Simulation summary

Formula  Space group  Functional  Remark  Energy of mixing from TiCo2 and TiIr2 in the Fd-3m structure [meV/atom]
Ti₂Co₃Ir  #166  GGA-PBEsol  doubtful: the cell and its end members may not have kept one structure  -62.44